{"compound": "NaMoSO", "space_group": "R3m", "method": "r2SCAN", "electronic density of states near the Fermi level (within about 0.2 eV) [states/eV per atom]": 0.393, "mean magnitude of the group velocity on the Fermi surface [10⁵ m/s]": 4.693}
{"compound": "MoTaTe4", "space_group": "P-6m2", "system": "under an applied pressure of 3 GPa", "method": "PBE+D3(BJ)", "electronic density of states near the Fermi level (within about 0.2 eV) [states/eV per atom]": 0.580}
{"compound": "nickel", "method": "LDA (VWN)", "electronic density of states near the Fermi level (within about 0.2 eV) [states/eV per atom]": 1.678, "mean magnitude of the group velocity on the Fermi surface [10⁵ m/s]": 2.833, "electron spin polarization in an energy window around E_F [%]": -79.28, "maximum atom-resolved spin moment [μB]": 0.645, "expt.": "ordered moment 0.6 μB (fcc, for Ni, 0 K, neutron diffraction)"}
{"compound": "TiReSe4", "space_group": "P-6m2", "method": "PBE+D3(BJ)", "electronic density of states near the Fermi level (within about 0.2 eV) [states/eV per atom]": 0.643, "electron spin polarization in an energy window around E_F [%]": 25.25, "maximum atom-resolved spin moment [μB]": 0.410}